HfSeH₂ in Pmn2₁, orthorhombic, +2% uniaxial strain along [100], other dimensions held
functional: GGA-PBEsol
average DOS within approximately ±0.2 eV of the Fermi level: 0.009 states/eV per atom
E_strained − E_unstrained: 3.315 meV atom⁻¹
σ_uniaxial (tensile > 0): 4.476 GPa

LaOsGe₃ in I4mm, tetragonal
functional: r2SCAN meta-GGA
average DOS within approximately ±0.2 eV of the Fermi level: 0.370 states/eV per atom

Al₅N₃P₂ in R3̄m, rhombohedral
functional: AM05
average DOS within approximately ±0.2 eV of the Fermi level: 0.177 states/eV per atom

L12 CrPt3 in Pm-3m, -1.5% biaxial strain in the (001) plane
functional: WC
average DOS within approximately ±0.2 eV of the Fermi level: 1.208 states/eV per atom
DOS spin polarization near EF: 57.58 %
maximum spin magnetic moment on a single atom: 2.660 Bohr magnetons
measured: unstrained CrPt3 (Pm-3m): ordered moment = 2.22 μB (for Cr, 300 K, ordered alloy)

kotulskite (PdTe), -1.5% uniaxial strain along [0001]
functional: v2-sregTM
average DOS within approximately ±0.2 eV of the Fermi level: 0.526 states/eV per atom
average band velocity magnitude at EF: 5.682 10⁵ m/s

MgCuAl in I4mm, tetragonal, on the lattice of MgZnAl
functional: MS-B86bl
average DOS within approximately ±0.2 eV of the Fermi level: 0.345 states/eV per atom

Mo₆GeSi in Pm3̄, cubic
functional: GGA-PBEsol
average DOS within approximately ±0.2 eV of the Fermi level: 0.500 states/eV per atom
VRH shear modulus G: 133.9 GPa
isotropic Young's modulus in the Voigt–Reuss–Hill (VRH) scheme: 343.4 GPa
elastic stiffness c11: 484.7 GPa
elastic stiffness c12: 151.6 GPa
elastic stiffness c44: 115.7 GPa

PdCoO₂ delafossite, +3.6% shear strain between [11-20] and [0001]
functional: HSE06 hybrid DFT
average DOS within approximately ±0.2 eV of the Fermi level: 0.078 states/eV per atom